{"compound": "CoNiAlSi2 (11-20)", "space_group": "P3m1, trigonal", "method": "r2SCAN", "remark": "on (11−20), nearest to Co", "r2SCAN activation energy for H2 dissociation from the gas phase [eV]": 0.12}
{"compound": "CaIr2Si2 (101)", "space_group": "Pnma, orthorhombic", "method": "r2SCAN", "surface energy γ [J/m²]": 1.42}